Q: What does GGA-PBEsol give for Zr4Hf3C2N5 (#107)?
A: The lattice parameter a is 3.223 angstrom and the cell parameter along the c axis is 31.99 angstrom.

Task: estimate the HSE06@PBE result for a (001) slab of AlTaO4 (aluminium tantalate) (#13) (7.3 Å film).
Answer: ionisation energy 7.9 eV

Q: What does GGA-PBEsol give for a Pd2CaAs2(100) slab (#139) (4.3 Å film)?
A: The average nearest-neighbour interatomic distance is 2.512 angstrom, the distance between the top and bottom atomic planes of the slab is 2.586 angstrom and the closest atom–atom distance is 2.432 angstrom.

Task: estimate the r2SCAN meta-GGA result for the (100) surface of lautite (CuAsS) (Pnma) (5.6 Å film).
Answer: average nearest-neighbour interatomic distance 2.231 angstrom, distance between the top and bottom atomic planes of the slab 3.944 angstrom and closest atom–atom distance 2.224 angstrom